Crystal & Symmetry & Theory & Optical absorption per unit volume of a small spherical particle in water between 400 and 700 nm [μm²/μm³] & Optical absorption per unit volume of a small spherical particle in water between 700 and 1350 nm [μm²/μm³] \\
\hline
Sr$_{4}$GaBi$_{4}$ & P4$_{2}$/nmc & r2SCAN+rVV10 & 11 & 5.7 \\
MgMoRu2 & Fm-3m & r²SCAN & 5.6 & 2.0 \\
CaPt$_{6}$Ga$_{4}$ & P$\bar{6}$m2 & r²SCAN & 16 & 5.4 \\
Hf$_{2}$Co$_{3}$Ru & R$\bar{3}$m & r²SCAN & 11 & 3.7 \\
Ac4Mg3Cd & P4/mmm & r²SCAN & 16 & 4.2 \\
Sc$_{3}$RhIr$_{2}$Sn$_{3}$ & P$\bar{6}$2m & r²SCAN & 9.7 & 5.6 \\
MgCoGe & P4/nmm & r²SCAN & 18 & 7.3 \\
YScZn$_{4}$ & Immm & r²SCAN & 25 & 6.6 \\
Y2Ir2Cu & C2/c & r²SCAN & 14 & 5.1 \\
Ba$_{2}$LaPd$_{9}$ & R$\bar{3}$m & r²SCAN & 15 & 4.5 \\
LaScZn$_{2}$Al$_{2}$ & P$\bar{3}$m1 & r²SCAN & 16 & 6.6 \\
La$_{2}$PtCu & Pmc2$_{1}$ & r²SCAN & 21 & 5.6 \\
Hf$_{2}$GaBi$_{3}$ & P$\bar{4}$m2 & r²SCAN & 9.6 & 5.3 \\
La$_{2}$Ni$_{4}$AlSi$_{3}$ & P$\bar{4}$m2 & r²SCAN & 20 & 7.9 \\
SrMgAu$_{2}$Al$_{2}$ & P$\bar{3}$m1 & r²SCAN & 18 & 3.4 \\
Zr$_{3}$Ir$_{2}$Pd & Cmmm & r²SCAN & 19 & 4.9 \\
Y$_{2}$Pd$_{4}$Pt$_{2}$B & I4/mmm & r²SCAN & 13 & 5.3 \\
Y2Ni5Zn5 & Pmmm & r²SCAN & 21 & 5.4 \\
Ti$_{2}$Ni$_{3}$Sn$_{2}$ & R3m & r²SCAN & 9.5 & 4.4 \\
LaY$_{2}$Zr & R3m & r²SCAN & 16 & 4.9 \\
HfZrMo & I4mm & r²SCAN & 11 & 5.6 \\
RhPt$_{3}$ & P4/mmm & r²SCAN & 9.8 & 1.9 \\
PrNiB4 & I4/mmm & r²SCAN & 17 & 6.0 \\
Zr$_{4}$CuGa$_{3}$ & Pmm2 & r²SCAN & 17 & 7.4 \\